{"compound": "(-111)-oriented monoclinic HfO2 with a hydroxylated surface holding 2.3 terminal OH, 2.3 bridged OH and 2.3 H2O per square nanometre", "system": "surface Hf atom (bonded to 6 O, and to O of the adsorbate; 1.9 Å below the adsorbate-free surface's top heavy atom) beside intact adsorbed acetic acid, coverage 0.76 per nm²", "method": "r2SCAN on r2SCAN+rVV10 geometries", "remark": "at best metastable, as a reacted form is lower", "Bader charge of Hf (ground state) [e]": 2.69, "Bader charge of Hf (with the core hole, counting its charge) [e]": 2.84}